Simulation summary

At the rev-vdW-DF2 level, MnNiS2 (space group R3m) (remark: not the ground state) shows a D(E) averaged from about 0.2 eV below to about 0.2 eV above E_F of 0.797 states/eV per atom, a mean Fermi speed of 2.572 10⁵ m/s, a DOS spin polarization near E_F of 1.70 % and a maximum spin magnetic moment on a single atom of 2.370 μB.